Calculated properties

LaY₂S₃ [Immm, orthorhombic]
functional: revTPSS
remark: doubtful: it includes the strain energy of another functional's geometry
LaS–YS mixing energy (Fm3̄m endmembers as reference): 14.77 meV/atom